crystal	case	theory	remark	result
cubic GaAs	V_As-Be_Ga associate, charge +1, spin 1/2, about Cs symmetry, nucleus: Be with 3 As at 2.20 to 2.21 Å, part of the defect, 4.4 Å from the atom with the most spin	PBEsol on HSE06 geometries	this charge is never the stable one	isotropic hyperfine coupling constant for ⁹Be -1.24 MHz; ⁹Be anisotropic hyperfine parameter b (A∥ = a + 2b) -0.28 MHz; e²qQ/h (⁹Be) 1.59 MHz; net spin within the atom's Voronoi cell 0.042 electrons
4H-SiC	Ti_Si-Be_Si associate, 4H polytype, charge -1, spin 1/2, on the hexagonal site of Si and the quasi-cubic site of Si, about C1 symmetry, nucleus: Be with 3 C at 1.82 to 1.84 Å, part of the defect, 2.25 Å from the atom with the most spin	PBEsol on HSE06 geometries	-	isotropic hyperfine coupling constant for ⁹Be 0.44 MHz; ⁹Be anisotropic hyperfine parameter b (A∥ = a + 2b) -1.14 MHz; e²qQ/h (⁹Be) 1.39 MHz; net spin within the atom's Voronoi cell 0.049 electrons
monoclinic Ga2O3	Ge_Ga-Be_Ga associate, charge +1, spin 1/2, on the Ga site with 4 O at a mean 1.84 Å and the Ga site with 4 O at a mean 1.84 Å, about C1 symmetry, nucleus: Be with 4 O at 1.60 to 1.90 Å, part of the defect, 1.9 Å from the atom with the most spin	HSE06	-	isotropic hyperfine coupling constant for ⁹Be 2.51 MHz; ⁹Be anisotropic hyperfine parameter b (A∥ = a + 2b) -1.14 MHz; e²qQ/h (⁹Be) 1.11 MHz; quadrupole asymmetry parameter 0.45; net spin within the atom's Voronoi cell -0.006 electrons; s contribution to the site's PAW-sphere spin magnetisation -0.002 electrons